[PBE] Nb3MoN4 (Pmm2): density of states within about 0.2 eV of the Fermi energy = 0.278 states/eV per atom
[PBE] MoRe (Cmm2, no. 35): density of states within about 0.2 eV of the Fermi energy = 0.925 states/eV per atom
[LDA] TiTaSeTe3 (P3m1): density of states within about 0.2 eV of the Fermi energy = 0.718 states/eV per atom
[PBEsol] Mo3C (Cmcm), at 6 GPa: density of states within about 0.2 eV of the Fermi energy = 0.644 states/eV per atom
[r2SCAN] Eu6ZnIn (P-6m2) (remark: doubtful): density of states within about 0.2 eV of the Fermi energy = 1.072 states/eV per atom, spin polarization near E_F = 19.67 %
[PBE+SOC] RuSi2 (Fm-3m), on the lattice of NiSi2: density of states within about 0.2 eV of the Fermi energy = 0.609 states/eV per atom, ⟨v_F⟩ = 6.331 10⁵ m/s
[r2SCAN] GaMnPt2 (Fm-3m, no. 225): density of states within about 0.2 eV of the Fermi energy = 0.447 states/eV per atom, ⟨v_F⟩ = 7.562 10⁵ m/s, spin polarization near E_F = -17.59 %, maximum spin magnetic moment on a single atom = 4.028 μB
[r2SCAN+rVV10] TaMo3N4 (R-3m): density of states within about 0.2 eV of the Fermi energy = 0.618 states/eV per atom
[r2SCAN] In3Sn (Cmmm, no. 65), ε_biax = -1.5% in the (010) plane: density of states within about 0.2 eV of the Fermi energy = 0.404 states/eV per atom, ⟨v_F⟩ = 10.91 10⁵ m/s, half-trace of the in-plane stress tensor (compression negative) = -1.240 GPa
[LDA] FeRu (Cmmm, no. 65): density of states within about 0.2 eV of the Fermi energy = 1.376 states/eV per atom, ⟨v_F⟩ = 3.779 10⁵ m/s, spin polarization near E_F = -10.42 %, maximum spin magnetic moment on a single atom = 2.274 μB
[r2SCAN] hexagonal close-packed niobium: density of states within about 0.2 eV of the Fermi energy = 1.331 states/eV per atom
[WC] ordered Nb0.5Ta0.5Al3 (Cmmm, no. 65): density of states within about 0.2 eV of the Fermi energy = 0.149 states/eV per atom
[PBE] As4Mo3Ta (P-6m2, no. 187), +2% strain along the [0001] axis, no transverse cell relaxation: density of states within about 0.2 eV of the Fermi energy = 0.413 states/eV per atom, elastic strain energy = 7.176 meV per atom, uniaxial tensile stress (negative in compression) = 6.910 GPa
[PBEsol] Fe3MnN (P4/mmm, no. 123), +6.75% [001]/[110] shear strain: density of states within about 0.2 eV of the Fermi energy = 1.105 states/eV per atom, spin polarization near E_F = -30.44 %, maximum spin magnetic moment on a single atom = 2.935 μB, elastic strain energy = 7.860 meV per atom, stress in shear = 3.485 GPa
[LDA] ZrNi4Zn (F-43m), +0.8% uniaxial strain along [001]: density of states within about 0.2 eV of the Fermi energy = 0.582 states/eV per atom, elastic strain energy = 0.492 meV per atom, uniaxial tensile stress (negative in compression) = 1.472 GPa
[PBE] Ag3In4Sb (Pm): density of states within about 0.2 eV of the Fermi energy = 0.361 states/eV per atom
[r2SCAN] TiVZn6 (P4/mmm, no. 123), +0.5% strain applied along the [110] axis: density of states within about 0.2 eV of the Fermi energy = 0.599 states/eV per atom, elastic strain energy = 0.131 meV per atom, uniaxial tensile stress (negative in compression) = 0.702 GPa
[WC] L21 AlCo2Fe (remark: doubtful): density of states within about 0.2 eV of the Fermi energy = 0.266 states/eV per atom, spin polarization near E_F = 65.50 %
[RPBE] Cu2HgO4Si (P-3m1, no. 164) (remark: doubtful: the run may have ended in a false, metastable or unconverged electronic or spin state): density of states within about 0.2 eV of the Fermi energy = 0.495 states/eV per atom, maximum spin magnetic moment on a single atom = 0.000 μB
[PBEsol] InBSb2 (P-4m2), -2% biaxial strain in the (001) plane: density of states within about 0.2 eV of the Fermi energy = 0.178 states/eV per atom
[LAK] Mg4N4Re (P-43m, no. 215): density of states within about 0.2 eV of the Fermi energy = 0.663 states/eV per atom, maximum spin magnetic moment on a single atom = 0.000 μB
[r2SCAN] TiW3 (C2/m): density of states within about 0.2 eV of the Fermi energy = 0.688 states/eV per atom
[r2SCAN+D3(BJ)-ATM] S5TaV (Pm, no. 6): density of states within about 0.2 eV of the Fermi energy = 0.162 states/eV per atom
[PBE] Si7C3 (R3m), -0.75% biaxial strain in the (0001) plane: density of states within about 0.2 eV of the Fermi energy = 0.221 states/eV per atom, half-trace of the in-plane stress tensor (compression negative) = -1.376 GPa